Calculated properties

LiSi2N3 (Cmc21), Si vacancy | r2SCAN with HSE06 band edges | number of unpaired electrons per defect of charge -3 1 | number of unpaired electrons per defect of charge -4 0.00
α-AgSbS2 (C2/c), interstitial Sb | r2SCAN with HSE06 band edges (remark: further charges may be stable) | number of unpaired electrons per defect of charge +3 0.00 | number of unpaired electrons per defect of charge +2 1 | number of unpaired electrons per defect of charge +1 0.00 | number of unpaired electrons per defect of charge -1 0.00
β-GeS2, point defect Co_Ge, reduced coordinates (0.33, 0.15, 0.72), position 4e | r2SCAN+rVV10 with HSE06 band edges | number of unpaired electrons per defect of charge +1 0.00 | number of unpaired electrons per defect of charge 0 3 | number of unpaired electrons per defect of charge -1 4 | number of unpaired electrons per defect of charge -2 3
LaSeF (P63/mmc, hexagonal), point defect S_F | r2SCAN with HSE06 band edges | number of unpaired electrons per defect of charge +3 0.00 | number of unpaired electrons per defect of charge +2 1 | number of unpaired electrons per defect of charge +1 0.00 | number of unpaired electrons per defect of charge -1 0.00
Ca4Ta2O9 (P21/c), interstitial Ta | r2SCAN with HSE06 band edges | number of unpaired electrons per defect of charge +5 0.00 | number of unpaired electrons per defect of charge +4 1 | number of unpaired electrons per defect of charge +3 0.00 | number of unpaired electrons per defect of charge +1 0.00
ordered InAs0.875P0.125 (F-43m, cubic), point defect P_i | r2SCAN+rVV10 with HSE06 band edges | number of unpaired electrons per defect of charge +1 0.00 | number of unpaired electrons per defect of charge 0 1
SnHgCu2Se3S (Cm, monoclinic), point defect Fe_Sn | r2SCAN with HSE06 band edges (remark: further charges may be stable) | number of unpaired electrons per defect of charge 0 4 | number of unpaired electrons per defect of charge -1 5
Mg5ZnO6 (C2/m), Zn vacancy | r2SCAN with HSE06 band edges (remark: further charges may be stable) | number of unpaired electrons per defect of charge -1 1 | number of unpaired electrons per defect of charge -2 0.00
orthorhombic VInO4, point defect H_i | r2SCAN with HSE06 band edges | number of unpaired electrons per defect of charge +1 0.00 | number of unpaired electrons per defect of charge 0 1
ordered MgTe0.25Se0.75 (R3m, rhombohedral), point defect N_Te | r2SCAN+rVV10 with HSE06 band edges (remark: further charges may be stable) | number of unpaired electrons per defect of charge 0 1 | number of unpaired electrons per defect of charge -1 0.00
LaYZn2As2O2 (P4mm), As vacancy, site 1a at 0 0 0.46 | r2SCAN with HSE06 band edges | number of unpaired electrons per defect of charge +1 0.00 | number of unpaired electrons per defect of charge 0 1 | number of unpaired electrons per defect of charge -1 0.00 | number of unpaired electrons per defect of charge -2 1 | number of unpaired electrons per defect of charge -3 0.00
ZnYAsO (P4/nmm, tetragonal), point defect As_O | r2SCAN with HSE06 band edges | number of unpaired electrons per defect of charge +1 0.00 | number of unpaired electrons per defect of charge 0 1 | number of unpaired electrons per defect of charge -1 0.00